Computed values

thermal atomic layer deposition of W on W(110) from WCl6 and O2, with WCl6 dosed first (doses: 10 Pa for 2 s then 100 Pa for 10 s, with 5 s purges) was studied in a mean-field microkinetic model on RPBE//rev-vdW-DF2 (worse than guessing on published processes) (remark: this model missed its lab check; saturation is unsure, as dense layers rebuild the surface; no growth of W, with solid WO3 favoured; that may be false, as this functional puts deposition too far uphill), where its net W deposition per ALD cycle at 100 °C equals 0.00 atoms/nm², its net W deposition per ALD cycle at 200 °C equals 0.00 atoms/nm² and its net W deposition per ALD cycle at 400 °C equals 0.00 atoms/nm².